Within DFT-r2SCAN, N on O's site in amorphous InGaZnO4 of low density (5.24 g/cm³) (at an O site originally bonded to Ga at 1.81 Å, Ga at 1.86 Å, Zn at 2.00 Å) (remark: a learned potential made the glass; not checked against measurements, and a related check on crystals missed; a single hole may be bound too weakly; one site in one model; includes a lasting rearrangement of the glass; in a larger cell the conduction band may take its electrons) is found to have a U_eff of 1.46 eV.

Within LAK on r2SCAN geometries, a Ga atom (bonded to 4 O; to 5 O without the defect; 3.83 Å from the defect) at interstitial H (charge -1; as a hydroxyl; nearest metals Zn at 2.5 Å, Zn at 2.5 Å, Zn at 2.6 Å, In at 2.7 Å and In at 2.7 Å) in amorphous In-Ga-Zn oxide (In:Ga:Zn = 2:1:3) (remark: such values missed their lab check; a learned potential made the glass; metals trap two of the electrons, and in HSE06 such forms are almost never as stable as charge +1; includes a lasting rearrangement of the glass) is found to have a ⁷¹Ga quadrupole coupling constant (C_Q) of -23.5 MHz.

a substrate-free HfO2 film with a thickness of 4 cation layers, cut parallel to the (100) plane of the polar Pca21 crystal (c-axis polarization, 2 H2O added to each side of the slab, in-plane cell area 25 Å²) was studied in r2SCAN+rVV10 (remark: not checked against measurements), where its d_1,2 (cation layers numbered from the surface, mean of both surfaces) equals 2.617 Å and its d_2,3 (cation layers numbered from the surface, mean of both surfaces) equals 2.609 Å.

Within transition-state theory on r2SCAN+rVV10, the reaction Br* + H* → HBr(g) (recombinative desorption) at two bonded surface atoms (Ge-Br and Sn-H) on Ge(110) surface with its remaining dangling bonds terminated by H (surface cell area 1.36 nm²) (remark: this method missed its lab check on barriers; the products lie above the transition state) is found to have a log10(k/s⁻¹) at 300 °C of -1.3, a log10(k/s⁻¹) at 400 °C of 0.9 and a log10(k/s⁻¹) at 500 °C of 2.5.

Within rev-vdW-DF2, Mo(HI)(NH)I on Mo/N-terminated β-Mo2N(001) (remark: this method missed its lab check; the program warned about an electronic state; some starts fell apart, so it may be short-lived) is found to have a formation energy ΔEf with respect to solid molybdenum and gaseous HI, NH3 and H2 of -2.35 eV.

acetylacetone (enol) adsorbed on α-quartz SiO2(0001) with 9.7 geminal silanols per nm² (coverage 0.70 per nm², intact) was studied in r2SCAN+rVV10, where its O-H(surf)···O hydrogen bond length (shortest, H···O) equals 1.59 Å, its largest O-H bond length change upon adsorption equals -0.021 Å, its largest C-O bond length change upon adsorption equals 0.014 Å and its maximum adsorption-induced C–C bond length change equals -0.011 Å.

the transition state in the aqueous cleavage of the Si-Cl bond of Si(OSiH3)3-Cl (a cluster model of SiO2 with leftover Cl) by water (3 further explicit waters, in pure water, direct path with no adduct; at this point: Si-O forms, Si-Cl breaks and 2 H transfers) was studied in B3LYP-D4/C-PCM, where its Si–Cl(leaving group) distance equals 2.179 Å, its imaginary frequency (absolute value) equals 146 1/cm, its forming Si–O bond distance equals 2.351 Å and its bond angle between the attacking and departing groups equals 179 deg.

Within r2SCAN ΔSCF on HSE06 geometries, an In atom (bonded to 6 O at 2.11 to 2.26 Å; 2.5 Å from the defect's centre; 6.5 Å into the amorphous InGaZnO4 from the interface) at an O vacancy with added H (charge +3; 6.3 Å into the amorphous InGaZnO4 from the interface) in a stack of all-amorphous SiO2-on-InGaZnO4 stack (remark: atoms' shifts narrowly missed their lab check; one small model of the interface; includes a wider rearrangement of the stack; atoms move off their sites; the passivant doesn't stay bonded at the defect) is found to have a ΔEB(In 3d) relative to the same atom in the defect-free system of 0.82 eV.